Computed values

gallium mononitride (GaN), F-Mn pair (F(i)–Mn(Ga)), charge -1, spin 2, about Cs symmetry, nucleus: Ga with 4 N at 1.89 to 1.96 Å, 3.22 Å from the atom with the most spin, mean of 2 alike | DD-PBE0 on HSE06 geometries | ⁶⁹Ga nuclear quadrupole coupling eQV_zz/h -13.4 MHz | N↑ − N↓ in the atom's Voronoi cell 0.008 electrons
beta-Ga2O3 (C2/m), Al on Ga's site next to Ti on Ga's site, charge 0, spin 1/2, on the Ga site with 6 O at a mean 2.00 Å and the Ga site with 6 O at a mean 2.00 Å, about C1 symmetry, nucleus: Ga with 4 O at 1.83 to 1.86 Å, 3.46 Å from the atom with the most spin | PBEsol on HSE06 geometries | ⁶⁹Ga nuclear quadrupole coupling eQV_zz/h 15.2 MHz | N↑ − N↓ in the atom's Voronoi cell 0.001 electrons